r2SCAN+rVV10 run on FrCuPuTe3 (space group No. 63) finished: shortest Cu–Te bond length = 2.60 angstrom, shortest Pu–Te bond length = 3.01 angstrom, shortest Fr–Te bond length = 3.85 angstrom
r2SCAN run on Zr2Rh2Ge (space group No. 15) finished: ε_2 at 0.5 eV excluding the intraband (Drude) term = 74, ε_2 at 0.75 eV excluding the intraband (Drude) term = 52, ε_2 at 1 eV excluding the intraband (Drude) term = 42, ε_2 at 1.25 eV excluding the intraband (Drude) term = 33, ε_2 at 1.5 eV excluding the intraband (Drude) term = 30, ε_2 at 2 eV excluding the intraband (Drude) term = 24